Calculated properties

Compound	Symmetry	Theory	Result
Fe3SnGe2	P6/mmm	DFT-r2SCAN	optical dielectric constant (real part, 633 nm) 0.25; imaginary part of the dielectric function at 633 nm 19
WNi3Pt12	P4/mmm	DFT-r2SCAN	average Bader charge of W 1.46 e; average Bader charge of Ni 0.53 e; average Bader charge of Pt -0.25 e
ordered spinel Li2MgMn3O8	-	r2SCAN+U	average Bader charge of Li 0.90 e; average Bader charge of Mg 1.75 e; average Bader charge of Mn 2.00 e; average Bader charge of O -1.19 e
Ti2Nb2GaC3	P63/mmc	DFT-r2SCAN	average Bader charge of Ti 1.51 e; average Bader charge of Nb 1.82 e; average Bader charge of Ga -0.95 e; average Bader charge of C -1.91 e
Ag4In	I4/m	DFT-r2SCAN	modulus of rigidity (G) 23.5 GPa; Young's modulus (Y) 65.0 GPa; Poisson's ratio 0.39; crystal density 10 g/cm3; modulus of hydrostatic compression 94.4 GPa; AU 3.1
NbCoRhZn	F-43m	DFT-r2SCAN	Nb 4d electron count per atom (filled states) 4.4; band center ε_4d − EF of occupied Nb states -3.04 eV; Co 3d electron count per atom (filled states) 7.8; band center ε_3d − EF of occupied Co states -2.38 eV; Rh 4d electron count per atom (filled states) 8.4; band center ε_4d − EF of occupied Rh states -3.27 eV
BiMg2MnO6	Cmcm	r2SCAN+U	electron effective mass along c 4.9 m_0; effective electron mass in the a direction 31 m_0; electron effective mass along [010] 47 m_0
Ga2VBr8	C2/m	r2SCAN+U+rVV10	effective mass of holes in the b direction 23 m_0